Calculated properties

Na2PuAgSb2 [Pmc21], 121Sb Mössbauer spectrum | r2SCAN+rVV10 | mean isomer shift against InSb 1.14 mm/s